Calculated properties

- tungstenite (WS2) (space group P6_3/mmc), magnesium substitutional on tungsten (Mg_W): r2SCAN+rVV10 with HSE06 band edges acceptor ionization energy (−/0) 0.36 eV, (−/0) thermodynamic transition level below the conduction band edge 1.22 eV, (2−/−) thermodynamic transition level above the valence band edge 0.95 eV, (2−/−) thermodynamic transition level below the conduction band edge 0.63 eV